{"formula": "oxidation of the Si-Si linkage in Si(OH)₃-SiH₃ (a molecular model of silicon) in aqueous media with H₂O₂ as the oxidant", "case": "no further explicit waters, etchant at 1 mol/L, an alternative to the lowest path found, one-step oxidation", "xc": "ωB97M-V/SMD//B3LYP-D4", "remark": "this method missed its lab check; a closed shell was kept, though an open one is lower; probably too high, as this functional overestimates saddles with a long O-O bond", "overall free-energy barrier ΔG‡ (25 °C, largest climb from the reactants or any earlier minimum) [kJ mol⁻¹]": 156.6}
{"formula": "reaction Ru(PhEt)(chd)(g) + 14 O2(g) → Ru(s) + 14 CO2(g) + 9 H2(g)", "case": "PhEt: ethylbenzene, chd: 1,3-cyclohexadiene", "xc": "CCSD(T) with measured sublimation enthalpies", "reaction enthalpy at 298 K [eV]": -59.31}
{"formula": "amorphous 1:4:1 indium-gallium-zinc oxide", "case": "O atom (bonded to 1 In and 2 Ga; 2.06 Å from the defect) at interstitial H (charge +1; as a hydroxyl; nearest metals Ga at 2.5 Å, Ga at 2.5 Å, Ga at 2.7 Å, Ga at 2.7 Å and Ga at 2.8 Å)", "xc": "DFT-r2SCAN", "remark": "not checked against measurements; a learned potential made the glass; without the cell's charged background, about 0.2 eV higher per unit of positive charge; with the core hole its sign may differ", "initial-state O 1s core-level binding energy shift relative to the O average in the defect-free film [eV]": 0.17, "initial-state O 1s core-level shift (CLS) from the same atom's binding energy in the pristine structure [eV]": 0.31}
{"formula": "wurtzite CdSe", "sg": "P6₃mc", "case": "Ru in an interstitial position", "xc": "DD-RSH-CAM", "remark": "a lower state may be missing; spin-orbit coupling matters here, and is left out; less sure for a partly filled d or f shell; this method missed its lab check", "double donor level (+1/+2) above Ev [eV]": 0.58, "double donor level (+1/+2) below Ec [eV]": 1.52}
{"formula": "hydroxylated α-Al2O3(0001), with 5.1 terminal OH and 5.1 bridging OH per nm²", "case": "reaction O-H* + Hf(NEtMe)4 → O-Hf(NEtMe)3* + HNEtMe (first ligand exchange), 1.37 nm² cell", "xc": "rev-vdW-DF2//r2SCAN+rVV10", "remark": "r2SCAN+rVV10 missed its lab check on barriers; no saddle was found; the barrier from the intact adsorbed state is unknown", "overall barrier height, largest energy difference between any state and a later, higher one, counting desorption [eV]": 0.40}
{"formula": "t-phase HfO₂ (P42/nmc) with 3.12% Ca (cation-site basis) and 1.56% compensating O vacancies (O-site basis)", "case": "in-plane lattice fixed to the polar phase's (111) plane at -3% biaxial strain, most stable orientation of this phase, one Hf₃₁CaO₆₃ special quasirandom structure", "xc": "r2SCAN+rVV10", "remark": "the tetragonal cell is distorted, and is tetragonal only on average", "volume per cation site [Å^3]": 33.94, "in-plane film stress, averaged over the two in-plane directions (tensile > 0) [GPa]": 1.5}
{"formula": "amorphous oxide of In and Zn in the atomic ratio 1:2", "case": "O atom (bonded to 1 In and 3 Zn; 3.74 Å from the defect) at interstitial H (charge -1; as a hydroxyl; nearest metals Zn at 2.5 Å, Zn at 2.5 Å, In at 2.5 Å, Zn at 2.6 Å and Zn at 2.8 Å)", "xc": "LAK on r2SCAN geometries", "remark": "such values missed their lab check; a learned potential made the glass; metals trap two of the electrons, and in HSE06 such forms are almost never as stable as charge +1", "¹⁷O quadrupolar coupling constant C_Q [MHz]": 2.10}
{"formula": "pristine (101) facet of anatase TiO₂", "case": "etch step NF3(g) → F (on 1 Ti) + F (on 2 Ti) + NF (on 1 O), which frees NOF (NF3 breaking its N-F bond), 1.16 nm² surface cell", "xc": "RPBE//r2SCAN+rVV10", "remark": "not checked against measurements", "reactant adsorption energy before reaction (negative means binding) [eV]": 0.20, "reaction energy relative to the separated reactants [eV]": -3.31}
{"formula": "the gas-phase dissociation GaMe3(SMe2) → GaMe3 + Me2S", "xc": "ωB97M-V//ωB97X-D3(BJ)", "remark": "not checked against measurements", "0 K bond dissociation energy [eV]": 0.54}
{"formula": "bare (110)-oriented molybdenum surface", "case": "surface Mo atom (bonded to H and 10 Mo, and to Si of the adsorbate; 0.1 Å above the adsorbate-free surface's top heavy atom) beside reacted SiH2Cl2 (split into SiH2 (on Mo) and 2 × Cl (on Mo)), adsorbed at an areal density of 0.89/nm²", "xc": "r2SCAN ΔSCF on r2SCAN+rVV10 geometries", "remark": "its lab check passed, but had no case like this; other products may be lower", "Mo 3d5/2 binding energy (referenced to the Fermi level, calibrated to one measured line) [eV]": 227.68, "Mo 3d5/2 CLS relative to the substrate component [eV]": -0.21, "initial-state term of ΔEB(Mo 3d5/2) relative to the substrate line [eV]": -0.15, "final-state component of the Mo 3d5/2 CLS (referenced to the substrate line) [eV]": -0.06}
{"formula": "Mn_Al at the Σ5 (210)[001] STGB in L1₂ Al₃Sc", "case": "one solute per 1.12 nm² of boundary area", "xc": "DFT-r2SCAN", "remark": "not checked against measurements", "solute-induced change in the work of separation per solute atom in the Rice-Wang model, lowest-energy site on either fracture surface (negative = embrittling) [eV]": 0.55, "ΔW_sep (solute at its lowest-energy fracture-surface site) [J m-2]": 0.08, "solute segregation energy to the free surface of Al₃Sc, substitutional bulk reference, most favourable site on either fracture surface (negative favours segregation) [eV]": -0.02}
{"formula": "β-Si₃N₄(0001) substrate with 6.0 OH sites/nm² and 6.0 NH sites/nm²", "case": "ordered monolayer of the silanetriol C4H12O3Si (O-H* + R-Si(OH)3 → O-Si(OH)2R* + H2O, R = butyl), 2 molecules/nm², 1 per cell", "xc": "rev-vdW-DF2", "remark": "not checked against measurements; the silanes aren't cross-linked", "energy change per molecule on reaction of the gas with the uncoated surface (negative if energy is released) [eV]": -0.90, "monolayer formation energy per unit area from the uncoated surface and the gas (negative if favourable) [eV/nm²]": -1.8}